{"compound": "gas-phase reaction WCl5 + SiH3OH → W(OSiH3)Cl4 + HCl", "system": "second reactant: a molecular model of a lone silanol, in its smallest model; surface modeled: silica", "method": "PBE0-D3(BJ)//ωB97X-D3(BJ)", "remark": "not checked against measurements; strong spin-orbit coupling is left out", "reaction enthalpy at 298 K [kJ/mol]": -36.8}
{"compound": "reaction of Pt(CH3)2(CO)2 with N2H4 to form Pt(NH2NH)(CH3)(CO)2 and CH4 in the gas phase", "method": "PBE0-D3(BJ)//ωB97X-D3(BJ)", "remark": "the same calculation in ωB97M-V missed its lab check on transition metals' reaction enthalpies", "reaction enthalpy at 298 K [kJ/mol]": -24.4}